Simulation summary

With LDA, we obtain for Zr$_{2}$TiSSe$_{5}$ [Cm, no. 8] a mean atomic volume of 22.1 A^3/atom.
Calculations on CaCdF4 [I41/amd] with r²SCAN (remark: doubtful) yield a harmonic mean of the directional hole effective masses of 3.011 m₀.
Calculations on LaAlCO [R-3m] with SevenNet-l3i5+D3(BJ) (machine-learned potential) yield a Voigt–Reuss–Hill shear modulus of 65.75 GPa, an E$_{Hill}$ of 168.9 GPa, a stiffness matrix element C11 of 203.1 GPa, a stiffness matrix element C12 of 76.91 GPa, a stiffness matrix element C13 of 97.83 GPa and a stiffness matrix element C33 of 228.6 GPa.
Calculations on LiRuF$_{6}$ [R-3, no. 148] with SevenNet-l3i5 (machine-learned potential) yield a lowest optical phonon frequency at Γ (imaginary shown as negative) of 33.84 cm^-1.
With SevenNet-0 (machine-learned potential), we obtain for Na$_{5}$BiF$_{8}$ [C2/m, no. 12] a Voigt–Reuss–Hill shear modulus of 11.07 GPa, an E$_{Hill}$ of 29.63 GPa, a Hill-averaged Poisson ratio of 0.338, a polycrystalline longitudinal sound velocity of 3.626 km/s, an isotropic aggregate V$_{S}$ of 1.793 km/s and a θ$_{D}$^el of 235.9 K.
With PBEsol, we obtain for NaGdSe$_{2}$ [R-3m, no. 166] (remark: without LO-TO splitting) a highest Γ-point phonon frequency of 182 cm^-1.
Calculations on ordered Hg$_{0.25}$Zn$_{0.75}$S$_{0.25}$Te$_{0.75}$ [R3m, no. 160] with Stillinger-Weber (force field) yield a B$_{0}$ of 63 GPa.
With PET-OMat-S (machine-learned potential), we obtain for NbIrZn [P-62m] (remark: without LO-TO splitting) a highest Γ-point phonon frequency of 237 cm^-1.
With BEEF-vdW, we obtain for trirutile-type MgBi$_{2}$O$_{6}$ (+1% (001) biaxial strain) an E$_{strained}$ − E$_{unstrained}$ of 1.247 meV per atom and a mean in-plane normal stress in the tension-positive convention of 1.768 GPa.
Calculations on InAlO$_{3}$ [R32, no. 155] with LDA (remark: doubtful: it includes the strain energy of another functional's geometry) yield a formation energy of -2.62 eV atom⁻¹.
With PBEsol, we obtain for Na2SrSbF [P4/mmm] a formation energy of -1.57 eV atom⁻¹.
With PBEsol, we obtain for Cd2Ge2AsP3 [C2] (-2% uniaxial strain along [100]) a lowest optical phonon frequency at Γ (imaginary shown as negative) of 52.17 cm^-1.